With G0W0@r2SCAN + r2SCAN relaxation energies, we obtain for the point defect Cd_{Ge} in quartz-type germania (remark: not converged with the cell's size; an unsure finite-size correction; the carriers may be the host's own; a charge may not be stable; the host's gap may be too narrow; the carriers probably lie mostly on the host's atoms; not checked against measurements) a transition level above valence band (+4/+3) of 1.38 eV. Calculations on the gas-phase protolysis In(CH3)3 + CH3CH2OH → In(CH3CH2O)(CH3)2 + CH4 with transition-state theory with Eckart tunneling on PBE0-D3(BJ)//ωB97X-D3(BJ) (remark: the same calculation in ωB97M-V missed its lab check on rates) yield a log10 of the rate constant in cm³ molecule⁻¹ s⁻¹ (100 °C, high-pressure limit) of -18.4, a log10 of the rate constant in cm³ molecule⁻¹ s⁻¹ (200 °C, high-pressure limit) of -17.8, a log10 of the rate constant in cm³ molecule⁻¹ s⁻¹ (300 °C, high-pressure limit) of -17.3 and a log10 of the rate constant in cm³ molecule⁻¹ s⁻¹ (400 °C, high-pressure limit) of -16.9. Calculations on the point defect Ag_{Hf} in monoclinic hafnia in P21/c (charge +1, atom: O with 3 Hf at 2.06 to 2.12 Å, 2.8 Å from the defect) with r2SCAN ΔSCF (remark: such values missed their lab check) yield a core-level O 1s binding-energy shift (relative to the same site in the perfect crystal) of -0.51 eV, a core-level O 1s binding-energy shift (relative to the mean over O's sites in the perfect crystal) of -0.27 eV, an initial-state part of the O 1s shift (relative to the same site in the perfect crystal) of -0.45 eV and a final-state (screening) part of the O 1s shift (relative to the same site in the perfect crystal) of -0.06 eV. With a collision-limit estimate on CCSD(T)//PBE0-D3(BJ), we obtain for the gas-phase reaction ReCp(CO)2(PF3) → ReCp(CO)2 + PF3 (remark: not checked against measurements) a log10 of an upper bound on the high-pressure rate constant in s⁻¹ (400 °C) of -2.9. Calculations on the reaction Ni(CH2CHCH2)(Cp)* → Ni(CH2CHCH)(Cp)* + H* on Si-terminated NiSi2(111) precovered with 7.8 Cl per nm² (1.15 nm² cell) with r2SCAN+rVV10//rev-vdW-DF2 (remark: the same calculation in rev-vdW-DF2 missed its lab check on clean surfaces' barriers; the surface itself rearranges; the layer rearranges into a higher form than its reference, and a lower one may exist) yield an activation barrier from the adsorbed reactant of 2.25 eV and an energy of the transition state relative to the gas-phase reactant of 1.52 eV. Calculations on the reaction Ru(acac)3* + O* → Ru(CH3C(O)CHC(CH2)O)(acac)2* + OH* on Ru(0001) precovered with 5.0 O per nm² (1.59 nm² cell, acac: acetylacetonate) with rev-vdW-DF2 (remark: this method missed its lab check on clean surfaces' barriers) yield an activation barrier from the separately adsorbed reactants of 0.95 eV. With optB88-vdW//rev-vdW-DF2, we obtain for Al(N(CH3)2)2(acac) adsorbed on Al/Cu-terminated η2-CuAl(001) (axes b < c < a) (acac: acetylacetonate) (remark: the same calculation in rev-vdW-DF2 missed its lab check) an adsorption energy (negative if bound) of -3.43 eV and a formation energy (against Al(s), CH4(g), H2O(g), NH3(g) and H2(g)) of 2.89 eV. With rev-vdW-DF2, we obtain for the surface reaction cyclo[CH(SiI2)CHCHCHCH]* -> cyclo[CH(SiI)CHCHCHCH]* + I* on the (110) face of tetragonal MoSi2, Mo/Si-terminated (remark: the saddle has no imaginary mode on a rigid slab) a Si-I distance in the transition state (breaking bond) of 3.52 Å, a net Bader charge on the adsorbate in the transition state of -1.81 e and a zero-point correction to the forward barrier of -0.01 eV. With PW6B95-D3(BJ)//ωB97X-D3(BJ), we obtain for the gas-phase silylation MoCp2Cl2 + SiH4 → Mo(SiH3)CpCl2 + CpH (remark: not checked against measurements) an activation enthalpy at 298 K (from separated reactants, triplet path) of 194.7 kJ/mol. With rev-vdW-DF2, we obtain for the surface step AlI3* + NiCl2* → AlClI3* + NiCl* on the aluminum-terminated (10-11) face of Ni2Al3 (remark: this method missed its lab check; further bonds break past the saddle) an activation barrier from the separately adsorbed reactants of 1.08 eV. Calculations on a surface Ta atom (bonded to 10 Ta, and to O of the adsorbate; 0.1 Å above the adsorbate-free surface's top heavy atom; one of 3 alike) beside reacted N2O (split into N2 (on Ta) and O (on Ta)) on bare Ta(110) (coverage 0.81 per nm²) with RPBE ΔSCF on r2SCAN+rVV10 geometries (remark: other products may be lower) yield a core-level Ta 4f7/2 binding energy (from the Fermi level, calibrated to one measured line) of 22.27 eV and a core-level Ta 4f7/2 binding-energy shift (relative to the substrate's own line) of 0.70 eV. With LAK on r2SCAN geometries, we obtain for an O atom (bonded to 3 In; to 4 In without the defect; 1.72 Å from the defect) at an O vacancy holding two H (charge +2; as one H on metal and a hydroxyl; the missing O was bonded to 4 In; nearest metals In at 2.0 Å, In at 2.3 Å, In at 2.4 Å, In at 2.9 Å and In at 4.0 Å) in non-crystalline In2O3 (remark: such values missed their lab check; a learned potential made the glass) a quadrupole coupling C_Q of ¹⁷O of 4.03 MHz.